First-principles data

Within transition-state theory on r2SCAN+rVV10, MoO2Cl2 adsorbed on a full inhibitor layer of hexamethyldisilazane (bound by SiMe3(NHSiMe3) + H* → SiC3H9* + SiC3H11N; 2.8 per nm²), less one molecule per cell, on amorphous SiO2 surface with an OH density of 4.1 nm⁻² (surface cell area 1.45 nm², p = 10 Pa) (remark: not checked against measurements; one patch of a glass that a learned potential made; the slab has a lower form; with estimated vibrations) is found to have a log10 of the equilibrium fractional coverage by the intact molecule, ignoring reactions (400 °C) of -9.4.